Computed values

1. TiMoN2 (P-6m2), at 3 GPa: PBE N(E) within ~0.2 eV of EF 0.341 states/eV per atom, average band velocity magnitude at EF 2.053 10⁵ m/s
2. Si4GeSn3 (Cm), +1.2% biaxial strain in the (001) plane: LDA N(E) within ~0.2 eV of EF 0.042 states/eV per atom
3. hexagonal CuGa2SiN4 (P-6m2, no. 187): PBEsol N(E) within ~0.2 eV of EF 0.172 states/eV per atom
4. Zn7Cu3 (C2): PBE N(E) within ~0.2 eV of EF 0.248 states/eV per atom
5. hexagonal Ba2Ag2CSe (P-6m2, no. 187), at 1.5 GPa: PBE (remark: doubtful) N(E) within ~0.2 eV of EF 0.097 states/eV per atom
6. TaNbSe2Te2 (P-6m2): LDA (VWN) N(E) within ~0.2 eV of EF 1.055 states/eV per atom
7. Ag (Fm-3m): PBE (remark: doubtful) N(E) within ~0.2 eV of EF 0.263 states/eV per atom
8. Zr3Se4Te2, isolated sheet: RPBE+SOC N(E) within ~0.2 eV of EF 0.201 states/eV per atom